DFT results

Q: What does r2SCAN ΔSCF on r2SCAN+rVV10 geometries give for a C atom (in C3H9Pt; bonded to 3 H and Pt, and to Ti of the surface; one of 2 alike) of reacted Pt(MeCp)Me3 (split into C3H9Pt (on Si and Ti) and C6H7 (on Ti)) on pristine (001) facet of C54-type TiSi$_2$ (0.64 nm⁻² coverage) (remark: not checked against measurements; the thin slab distorts; the surface is metastable, as it has a lower form; other products may be lower)?
A: The C 1s binding energy shift relative to C bonded to 3 H and Pt in gas-phase MeCpPtMe3, with the work function of the adsorbate-free surface added is -1.14 eV, the initial-state part of the C 1s shift (relative to C bonded to 3 H and Pt in gaseous Pt(MeCp)Me3, after adding the adsorbate-free surface's work function) is 1.04 eV and the final-state (screening) part of the C 1s shift (relative to C bonded to 3 H and Pt in gaseous Pt(MeCp)Me3, after adding the adsorbate-free surface's work function) is -2.18 eV.

Task: estimate the TASK result for V_O defect in the interface region of a-Al$_2$O$_3$ on a-In$_3$GaZn$_2$O$_8$ (at a depth of 1.2 Å in amorphous Al$_2$O$_3$ from interface 1, 3-fold coordinated by Al) (remark: one site in one model; shallow levels aren't counted; a lower structure may be missing).
Answer: Fermi-level-independent charge state in the band gap of amorphous In$_3$GaZn$_2$O$_8$ 2 e

Task: estimate the HSE06 result for a pair made of interstitial O and a Mg substitutional on Zn in InGaZnO$_4$ (P2/m, No. 10) (ordered-cation model, ground-state structure for each q) (remark: the pair may not be bound; not checked against measurements).
Answer: formation energy relative to the unstrained crystal at -1.5% hydrostatic volume strain, defect charge 0 133 meV, formation energy relative to the unstrained crystal at +1.5% hydrostatic volume strain, defect charge 0 -130 meV, ΔE$_{form}$ (-2% biaxial strain, (001) plane, q = 0) 264 meV, ΔE$_{form}$ (+2% biaxial strain, (001) plane, q = 0) -229 meV, formation energy change ΔE$_{form}$ of the defect in charge state 0 (uniaxial stress ∥ [100], -1% strain) 51 meV and formation energy change ΔE$_{form}$ of the defect in charge state 0 (uniaxial stress ∥ [100], +1% strain) -52 meV

Task: estimate the optB88-vdW//rev-vdW-DF2 result for the reaction AlH(CH3)2Cl* → Al(CH3)2Cl* + H* on Al-terminated RuAl(100) (remark: this method puts whole depositions too far uphill).
Answer: reaction energy at infinite separation of the adsorbed species 0.27 eV